* Si3 Sn1 (space group P-4m2, No. 115), keeping the GeSi3 lattice: GFN1-xTB (tight binding) elastic stiffness constant C11 154.8 GPa, elastic stiffness constant C12 80.49 GPa, elastic stiffness constant C13 99.88 GPa, elastic stiffness constant C33 141.4 GPa, elastic stiffness constant C44 -20.14 GPa